Calculations on K6P6O18·3H2O (P2_1/m, no. 11) with DFT (r2SCAN) yield an oxygen 2p occupation number per atom of 5.0 and an occupied O 2p band center relative to the valence band maximum of -2.70 eV.
With r²SCAN+rVV10, we obtain for C8H12N2O6 (P2_1, no. 4) a nitrogen 2p occupation number per atom of 3.2 and an occupied N 2p band center relative to the valence band maximum of -5.92 eV.
Calculations on K2Y2NpS6 (C2/m, no. 12) with r²SCAN+rVV10 yield a sulfur 3p occupation number per atom of 4.8 and an occupied S 3p band center relative to the valence band maximum of -1.84 eV.
Calculations on LaH2At (Pmmn, no. 59) with DFT (r2SCAN) yield a lanthanum 5d occupation number per atom of 1.9, an occupied La 5d band center relative to the valence band maximum of -2.12 eV, a lanthanum 4f occupation number per atom of 0.2, an occupied La 4f band center relative to the valence band maximum of -1.02 eV, a hydrogen 1s occupation number per atom of 1.2 and an occupied H 1s band center relative to the valence band maximum of -2.01 eV.